| Crystal | Symmetry | Theory | Calculated energy difference ΔE (absorption onset minus band gap) [eV] | Direct absorption edge (α = 10 μm⁻¹) [eV] | Linear absorption coefficient (direct transitions, 589 nm) [per μm] | Maximum theoretical PV efficiency for a 0.5-micrometer-thick absorber (direct absorption only) [%] |
|---|---|---|---|---|---|---|
| S6Sb3Y | No. 11 | r2SCAN+rVV10 shifted to the HSE06 gap | 0.48 | 2.62 | 1.7 | 19.4 |